Simulation summary

Formula; Symmetry; System; Functional; Remark; Result
α-quartz silicon dioxide; P3221; nitrogen at an interstitial site, most favourable atomic arrangement for each defect charge; DFT (r2SCAN); not checked against measurements; "P_min (q = +1, EF at VBM), lowest principal value of the elastic dipole tensor Pij (P > 0 for expansion) -0.3 eV; middle eigenvalue of the elastic dipole tensor, charge state +1, EF at the valence band maximum (positive for lattice expansion) 2.5 eV; P1 in the +1 charge state for EF = Ev (elastic dipole principal values ordered P1 ≥ P2 ≥ P3, positive for dilatation of the crystal) 4.1 eV"
non-crystalline InGaZnO4; -; "Ga atom (bonded to 5 O; 3.67 Å from the defect) at an O vacancy holding one H (charge -1; as H on metal; the missing O was bonded to 3 In and 1 Zn; nearest metals In at 2.1 Å, Zn at 2.3 Å, In at 2.5 Å, In at 2.8 Å and Ga at 3.0 Å)"; HSE06 on r2SCAN geometries; "such values missed their lab check; a learned potential made the glass; it may ionize in a larger cell; metals trap two of the electrons, and in HSE06 such forms are almost never as stable as charge +1; includes a lasting rearrangement of the glass"; ⁷¹Ga NMR quadrupolar coupling parameter C_Q -25.6 MHz
amorphous HfO2; -; reaction Hf-O + H2 → Hf-H + H-O of one molecule with one Hf-O bond, at one 1.91 Å bond picked for a low product, with the attacked Hf bonded to 6 O, and the leaving O to 2 Hf at an angle of 140° to the bond; rev-vdW-DF2 on r2SCAN+rVV10 geometries; "the same calculation in r2SCAN+rVV10 missed its lab check on reaction energies; a learned potential made the glass; the search is unsure in glasses with a metal; the attacked bond doesn't fully break"; overall reaction energy from the free gas molecule and guest-free glass to the product (negative if downhill) 0.22 eV
splitting of an adsorbed N2 molecule into 2 N adatoms on O-precovered Ru(0001), O coverage 11.8 nm⁻²; -; lateral cell area: 1.02 nm²; optB88-vdW//rev-vdW-DF2; not checked against measurements; ΔE_rxn (species adsorbed separately) 0.83 eV
*HCOOH + *F → *HCOO + *HF on Mo(111); -; -; r2SCAN+rVV10//rev-vdW-DF2; not checked against measurements; ΔE_rxn (species adsorbed separately) 0.40 eV